First-principles data

Task: estimate the rev-vdW-DF2 result for AlHF(ads) → AlF(ads) + H(ads) on IrAl(110) with mixed Al/Ir termination (remark: this method missed its lab check; a bond is so stretched that an adsorbate may be little more than its pieces).
Answer: Ea from the adsorbed reactant 0.12 eV